DFT results

r2SCAN meta-GGA gives LiMgSb [P4_2/mmc, No. 131] a density of 3.50 g/cm³, an energy above the lowest-energy combination of other phases of 40 meV atom⁻¹ and an E_coh per atom of 2.61 eV atom⁻¹.
r2SCAN, of the electrons alone, at long wavelengths predicts that KY2CuS4 [Cmcm] has a Δn of 0.227 and a refractive index of 2.415.
r2SCAN meta-GGA predicts that NaGaS2 [Pna2_1, No. 33] has a net magnetization of 0.0 μ_B/atom.
r2SCAN meta-GGA gives aphthitalite (tripotassium sodium disulfate) an electronic contribution to the dielectric constant of 2.30.
r2SCAN+rVV10 gives K2InNbS4 [I-42m] a density of 3.14 g/cm³, an energy above the lowest-energy combination of other phases of 130 meV atom⁻¹ and an E_coh per atom of 4.12 eV atom⁻¹.
r2SCAN+rVV10 predicts that γ-MnS [P63mc] has an electron density-of-states effective mass of 3.22 m0, a lightest principal electron mass of 1.50 m0, a m*_e along the heaviest axis of 5.64 m0, a CB to CB+1 separation ΔE at the CBM k-point of 0.11 eV, a valence-band DOS effective mass of 5.53 m0 and a hole effective mass in the lightest direction of 3.40 m0.
r2SCAN meta-GGA predicts that CsTi2Cu2As3 [P-4m2, No. 115] has a density of 5.42 g/cm³, an energy above the lowest-energy combination of other phases of 91 meV atom⁻¹, an E_coh per atom of 3.89 eV atom⁻¹ and a DOS at E_F of 0.51 per eV per atom.
r2SCAN+rVV10 gives SrAl2Te4 [I422, No. 97] a shear modulus of 18.1 GPa and a modulus of elasticity of 45 GPa.